Simulation summary

crystal  case  method  remark  log10 of the reactive uptake coefficient at 300 °C, excluding site blocking by the layer
conversion of adsorbed Mo((CH₃)₃CN)2(N(CH₃)₂)2 into Mo((CH₃)₃CN)2(CH₃NCH₂)(N(CH₃)₂)* plus adsorbed H on Mo(110), CO precoverage 9.1 nm⁻²  slab cell with a surface area of 1.75 nm²  harmonic transition-state theory on RPBE//rev-vdW-DF2  any barrier to entering the layer is left out; may be too fast, as any rise to the separated fragments isn't counted  -28.0
the reaction HCOOH* → COOH* + H* on Ru(0001) precovered with 3.1 Me-amd per nm²  1.59 nm² cell, Me-amd: N,N'-dimethylacetamidinate  harmonic transition-state theory on optB88-vdW//rev-vdW-DF2  the same calculation in rev-vdW-DF2 missed its lab check on clean surfaces' barriers; any barrier to entering the layer is left out  -3.3